DFT results

- Ni4Ti3ZrGe4 in No. 215: RPA@r2SCAN enthalpy of mixing ΔH_mix from the F-43m end members TiNiGe and ZrNiGe 16.43 meV/atom